Simulation summary

* single W atom adsorbed on a pseudomorphic Pt bilayer on Ru(0001): r2SCAN+rVV10 (remark: not checked against measurements; the adatom is metastable, as it's lower once it enters or rearranges the surface; the added element's arrangement is assumed) lowest hopping diffusion barrier 0.159 eV